Calculated properties

At the rev-vdW-DF2 level, gaseous C6H17BClN (SMILES CC[N+]([BH2-]Cl)(CC)CC) (from the crystal with space group P21, 2 formula units per primitive cell) shows a permanent electric dipole moment (μ) of 6.20 D, a harmonic frequency of the softest vibrational mode of 34 cm⁻¹, a ⟨B–Cl⟩ of 1.874 angstrom and a ⟨B–N⟩ of 1.641 angstrom. At the r2SCAN on r2SCAN+rVV10 geometries level, intact adsorbed Hf(MeCp)2Me(OMe) on hydroxylated monoclinic ZrO2 (-111) facet with 4.5 μ-OH groups per nm² (adsorbed at an areal density of 0.75/nm²) shows a ΔE_vac (adsorbate-covered minus adsorbate-free surface) of -0.43 eV. According to r2SCAN+rVV10, the band of the C-H stretch of CH bonded to two C and Ru (5 modes per cell) at the reacting site after the step RuCp2 → Ru(C5H5)* + C5H5* on O/Ir(111) at θ = 1/4 ML, fcc hollow sites, (2×2) (cell covering 1.0 square nanometres) (remark: not checked against measurements; the product may have lower forms) has an IR band intensity per simulation cell (electric field along the surface normal) of 1.8 km/mol. At the HISS level, O on As's site next to a vacancy of As in zinc-blende GaAs (space group F-43m) (net spin 1 μB at charge -1 and 0 μB at charge -2, in a metastable form at charge -1) (remark: one charge is never the lowest (negative U); the same atoms are lower as another defect; such values missed their lab check) shows a Franck–Condon relaxation energy in charge state -1 after a vertical transition from charge state -2 of 0.54 eV and a Franck–Condon relaxation energy in charge state -2 after a vertical transition from charge state -1 of 0.65 eV.